Calculated properties

- 3C-silicon carbide, Co dopant on a C site, relaxed off-site Co, interstitial–vacancy-like configuration, defect charge +1, excluding scattering by free electrons and holes: HSE06 (partly with r2SCAN force constants) + T-matrix and Boltzmann transport (remark: the same calculation in r2SCAN missed its lab check on dopants that give free carriers; the defect's scattering is probably a little low; may not be converged in the phonon mesh; from a small supercell, whose images affect the defect strongly; rough, as a distortion around the defect is nearly unstable) lattice thermal conductivity at room temperature for a defect concentration of 1 × 10¹⁷ cm⁻³ 538 W/(m K), lattice thermal conductivity at room temperature for a defect concentration of 1 × 10¹⁸ cm⁻³ 515 W/(m K), lattice thermal conductivity at room temperature for a defect concentration of 1 × 10¹⁹ cm⁻³ 387 W/(m K), lattice heat conductivity for 1 × 10²⁰ defects per cubic centimetre at room temperature 158 W/(m K)